Simulation summary

r2SCAN-L predicts that a neutral Hf vacancy in V2HfTa2C5 in R3m (40-atom cell, from the pure elements) (remark: doubtful: it includes the strain energy of another functional's geometry) has a formation enthalpy of 5.6 eV.

GGA-PBEsol predicts that SnGe14Si in P3m1, No. 156 has an incompressibility of 65 GPa.

r²SCAN predicts that Cu2NiPd4 in C2/m, No. 12 has a magnetic moment per atom of 0.2 Bohr magnetons per atom.

r²SCAN gives the (100) surface of WCo3 in Pmmn (4.0 Å film) a D(E) averaged from about 0.2 eV below to about 0.2 eV above E_F of 0.845 states/eV per atom, a spin polarization P close to the Fermi level of -21.03 % and a largest atomic spin magnetic moment of 1.378 Bohr magnetons.